Simulation summary

compound & space group & system & functional & mean atomic volume [Å³ per atom] \\
\hline
GaAlSb2 & Cm & +3% uniaxial strain along [010] & PBE & 30.5 \\